Calculated properties

We ran r²SCAN on LaMgZn2 (Fm-3m) and found that its plasma energy ħω_p is 5.07 eV, its rms Fermi velocity ⟨v_F²⟩^(1/2) is 7.43 ×10⁵ m/s and its λ × ρ0 is 14.3 ×10⁻¹⁶ Ω m². When MnNi₁₂Sb₃ (No. 123) is calculated with r²SCAN, the plasma energy ħω_p is 2.71 eV, the rms Fermi velocity ⟨v_F²⟩^(1/2) is 2.34 ×10⁵ m/s, the λ × ρ0 is 18.2 ×10⁻¹⁶ Ω m², the minimum plasma frequency is 2.20 eV, the ħω_p (max) is 2.93 eV and the best-axis ρλ is 15.4 ×10⁻¹⁶ Ω m². When Sr2Rh4ZnGa3 (P-4m2) is calculated with r²SCAN, the plasma energy ħω_p is 3.43 eV, the rms Fermi velocity ⟨v_F²⟩^(1/2) is 4.75 ×10⁵ m/s, the λ × ρ0 is 21.4 ×10⁻¹⁶ Ω m², the minimum plasma frequency is 2.77 eV, the ħω_p (max) is 3.72 eV and the best-axis ρλ is 18.3 ×10⁻¹⁶ Ω m². When La6IrSe3S2 (C2/m) is calculated with r2SCAN+rVV10, the plasma energy ħω_p is 2.31 eV, the rms Fermi velocity ⟨v_F²⟩^(1/2) is 3.29 ×10⁵ m/s, the λ × ρ0 is 33.3 ×10⁻¹⁶ Ω m², the minimum plasma frequency is 1.95 eV, the ħω_p (max) is 2.80 eV and the best-axis ρλ is 24.7 ×10⁻¹⁶ Ω m². We ran r²SCAN on ZrNiAl₃ (No. 11) and found that its plasma energy ħω_p is 3.66 eV, its rms Fermi velocity ⟨v_F²⟩^(1/2) is 4.32 ×10⁵ m/s, its λ × ρ0 is 16.6 ×10⁻¹⁶ Ω m², its minimum plasma frequency is 2.57 eV, its ħω_p (max) is 4.95 eV and its best-axis ρλ is 9.05 ×10⁻¹⁶ Ω m². We ran r²SCAN on YAg₄Si₂ (No. 65) and found that its plasma energy ħω_p is 4.99 eV, its rms Fermi velocity ⟨v_F²⟩^(1/2) is 7.63 ×10⁵ m/s, its λ × ρ0 is 15.9 ×10⁻¹⁶ Ω m², its minimum plasma frequency is 4.50 eV, its ħω_p (max) is 5.39 eV and its best-axis ρλ is 14.1 ×10⁻¹⁶ Ω m². We ran r²SCAN on SrZrP₂ (No. 166) and found that its plasma energy ħω_p is 1.72 eV, its rms Fermi velocity ⟨v_F²⟩^(1/2) is 5.15 ×10⁵ m/s, its λ × ρ0 is 86.6 ×10⁻¹⁶ Ω m², its minimum plasma frequency is 1.50 eV, its ħω_p (max) is 1.83 eV and its best-axis ρλ is 78.5 ×10⁻¹⁶ Ω m². We ran r²SCAN on La₃IrSi₂ (No. 62) and found that its plasma energy ħω_p is 1.25 eV, its rms Fermi velocity ⟨v_F²⟩^(1/2) is 2.42 ×10⁵ m/s, its λ × ρ0 is 81.0 ×10⁻¹⁶ Ω m², its minimum plasma frequency is 0.97 eV, its ħω_p (max) is 1.65 eV and its best-axis ρλ is 49.2 ×10⁻¹⁶ Ω m².